DFT results

Crystal & Space group & Case & Theory & E(ε) − E(0) [meV/atom] & Average in-plane stress (tensile positive) [GPa] \\
\hline
ScCu$_2$GaO$_4$ & P$\bar{3}$m1 & +0.75% (0001) biaxial strain & PET-OMat-S (machine-learned potential) & 0.957 & 1.640 \\
KCdSbCl$_6$ & P312 & -2% (0001) biaxial strain & SevenNet-0+D3(BJ) (machine-learned potential) & 2.392 & -0.620 \\